## tetragonal NdSbTe (P4/nmm, #129)
r²SCAN+rVV10 results
E_f: -1.38 eV/atom

## trigonal Cu15Mg8Li13Sb4 (P-3m1, #164)
r²SCAN results
E_f: -0.34 eV/atom

## trigonal CdSrCs2Br6 (P-3m1, #164)
r²SCAN+rVV10 results
E_f: -1.87 eV/atom

## tetragonal ordered Ba0.5Ca0.5Ni2P2 (P4/mmm, #123)
PBEsol results
E_f: -0.90 eV/atom

## tetragonal NbCu3Se2S2 (P-42m, #111)
r²SCAN+rVV10 results
E_f: -0.64 eV/atom

## rhombohedral SnTlF3 (R3c, #161)
rev-vdW-DF2 results
E_f: -2.15 eV/atom

## tetragonal ZnSrP2 (I-4m2, #119)
r²SCAN+rVV10 results
E_f: -0.74 eV/atom

## tetragonal Rh2BaGe2 (I4/mmm, #139)
r²SCAN results
E_f: -0.82 eV/atom

## tetragonal Ru4TcNb4Y (P4/mmm, #123)
r²SCAN results
E_f: -0.34 eV/atom

## trigonal PbLi6Si (P3m1, #156)
PBEsol results
E_f: -0.22 eV/atom

## 2H-WS2 (P63/mmc)
optB86b-vdW results
E_f: -0.89 eV/atom
experiment: formation enthalpy = -259.4 kJ/mol, or -0.8962 eV/atom (hexagonal, 298 K)

## Li17Sr6Rh6 (Fm-3m)
r²SCAN results
E_f: -0.07 eV/atom

## Rb6OTe2 (P-31m)
r²SCAN+rVV10 results
E_f: -1.01 eV/atom

## hexagonal Mg2CaSi3 (P6/mmm, #191)
PBEsol results
E_f: -0.06 eV/atom

## orthorhombic stannous chloride (Pnma, #62)
r²SCAN results
E_f: -1.14 eV/atom
experiment: formation enthalpy = -328 kJ/mol (298 K)

## Li2AlSb (F-43m)
PBEsol results
E_f: -0.14 eV/atom

## orthorhombic LaSiH (Cmcm, #63)
r²SCAN results
E_f: -0.82 eV/atom

## trigonal Sn2TlF7 (P312, #149)
r²SCAN+rVV10 results
E_f: -2.29 eV/atom

## rhombohedral KNbB2O6 (R-3c, #167)
r²SCAN+rVV10 results
E_f: -2.71 eV/atom

## Be2AlF7 (P63/m)
r²SCAN+rVV10 results
E_f: -3.66 eV/atom

## tetragonal Al2ZnSrSi (I4mm, #107)
r²SCAN results
E_f: -0.35 eV/atom

## cubic sodium auride (Pm-3m, #221)
r²SCAN results
E_f: -0.27 eV/atom

## MgCoRhO4 (Imma)
r²SCAN results
E_f: -1.66 eV/atom

## LiZnP (P4/nmm)
r²SCAN results
E_f: -0.56 eV/atom